Computed values

crystal & case & method & shortest F-Y bond length between adsorbate and surface [angstrom] & maximum change in C–F bond length upon adsorption [angstrom] & maximum change in C–H bond length upon adsorption [angstrom] \\
\hline
CHF3 adsorbed on hydroxylated bixbyite Y2O3(111), with 3.1 bridging OH per nm² & coverage 0.52 per nm², intact & r²SCAN+rVV10 & 2.73 & 0.028 & -0.001 \\